Computed values

formula  symmetry  method  result  expt.
tetragonal PdAuPb4  I422, No. 97  r2SCAN  mass density 12.52 g/cm3; formation energy with respect to competing phases 9 meV atom⁻¹; cohesive energy of the solid 3.26 eV/atom; density of states at the Fermi level 0.42 per eV per atom  -
4H-SiC  P63mc  r2SCAN  mass density 3.23 g/cm3; formation energy with respect to competing phases -296 meV atom⁻¹  density 3.22 g/cm³ (4H, 298 K, from lattice parameters)
Pr2Cu2Ge3  Cmcm  r2SCAN  mass density 7.51 g/cm3; formation energy with respect to competing phases 51 meV atom⁻¹; density of states at the Fermi level 0.19 per eV per atom  -
Mg3Ag3Ga8  Immm  r2SCAN  mass density 6.35 g/cm3; formation energy with respect to competing phases 23 meV atom⁻¹; cohesive energy of the solid 2.69 eV/atom; density of states at the Fermi level 0.20 per eV per atom  -
tetragonal CuBe2GaSe4  I-42m, No. 121  r2SCAN  mass density 5.00 g/cm3; formation energy with respect to competing phases 26 meV atom⁻¹; cohesive energy of the solid 3.79 eV/atom  -
Ca3ZnAl  Cmcm  vdW-DF-cx  mass density 2.41 g/cm3; formation energy with respect to competing phases 44 meV atom⁻¹; density of states at the Fermi level 0.77 per eV per atom  -
tetragonal ZnIn2GeN4  I-42m, No. 121  r2SCAN  mass density 6.57 g/cm3; formation energy with respect to competing phases 47 meV atom⁻¹; cohesive energy of the solid 3.83 eV/atom  -
ErNi4P2  P42/mnm  r2SCAN  mass density 8.77 g/cm3; formation energy with respect to competing phases -1 meV atom⁻¹; density of states at the Fermi level 0.69 per eV per atom  -
cubic Sc6Mg2N  Fm-3m, No. 225  r2SCAN  mass density 2.90 g/cm3; formation energy with respect to competing phases 33 meV atom⁻¹; cohesive energy of the solid 4.07 eV/atom; density of states at the Fermi level 0.66 per eV per atom  -
orthorhombic Li2SiS3  Cmc21, No. 36  r2SCAN  mass density 1.95 g/cm3; formation energy with respect to competing phases -9 meV atom⁻¹; cohesive energy of the solid 3.99 eV/atom  density 1.97 g/cm³ (equilibrium orthorhombic, calculated from lattice parameters)
orthorhombic NaHgCl3  Pnma, No. 62  r2SCAN+rVV10  mass density 4.24 g/cm3; formation energy with respect to competing phases 46 meV atom⁻¹; cohesive energy of the solid 2.48 eV/atom  -
monoclinic Ca2NdTaO6  P21, No. 4  r2SCAN  mass density 6.20 g/cm3; formation energy with respect to competing phases -17 meV atom⁻¹  -
orthorhombic BaSm2CoO5  Immm, No. 71  r2SCAN+U  mass density 7.33 g/cm3; formation energy with respect to competing phases -31 meV atom⁻¹  -
IrVO5  Pnma  r2SCAN+U  mass density 5.72 g/cm3; formation energy with respect to competing phases 55 meV atom⁻¹; density of states at the Fermi level 0.27 per eV per atom  -
orthorhombic HfVIr  Cmcm, No. 63  r2SCAN  mass density 14.49 g/cm3; formation energy with respect to competing phases -8 meV atom⁻¹; cohesive energy of the solid 6.83 eV/atom; density of states at the Fermi level 0.75 per eV per atom  -
rhombohedral K2Sn2O3  R-3m  r2SCAN+rVV10  mass density 4.16 g/cm3; formation energy with respect to competing phases 8 meV atom⁻¹; cohesive energy of the solid 4.10 eV/atom  density 3.98 g/cm³ (rhombohedral)
orthorhombic LaIr2B2  Fddd, No. 70  r2SCAN  mass density 11.81 g/cm3; formation energy with respect to competing phases -63 meV atom⁻¹; cohesive energy of the solid 6.96 eV/atom; density of states at the Fermi level 0.40 per eV per atom  -
monoclinic Cs2Tb6N2Te7  C2/m, No. 12  r2SCAN+rVV10  mass density 6.40 g/cm3; formation energy with respect to competing phases -8 meV atom⁻¹  -
wurtzite-derived Zn3MoN4  -  r2SCAN+rVV10  mass density 6.03 g/cm3; formation energy with respect to competing phases -115 meV atom⁻¹; cohesive energy of the solid 4.17 eV/atom  -
hexagonal Mn2Co3Si  P63/mmc, No. 194  r2SCAN  mass density 7.16 g/cm3; formation energy with respect to competing phases 120 meV atom⁻¹; cohesive energy of the solid 4.49 eV/atom; density of states at the Fermi level 0.56 per eV per atom  -
GaGeO3  P-31m  r2SCAN  mass density 5.02 g/cm3; formation energy with respect to competing phases 59 meV atom⁻¹; cohesive energy of the solid 4.85 eV/atom  -
rhombohedral ordered ZnTe0.8S0.2  R3m, No. 160  r2SCAN  mass density 5.40 g/cm3; formation energy with respect to competing phases 48 meV atom⁻¹; cohesive energy of the solid 2.53 eV/atom  -
orthorhombic Mn2Ni  Pnma, No. 62  r2SCAN  mass density 7.21 g/cm3; formation energy with respect to competing phases 42 meV atom⁻¹; cohesive energy of the solid 3.86 eV/atom; density of states at the Fermi level 0.38 per eV per atom  -
CsTlO2  P63/mmc  r2SCAN  mass density 8.40 g/cm3; formation energy with respect to competing phases 21 meV atom⁻¹; cohesive energy of the solid 3.17 eV/atom  -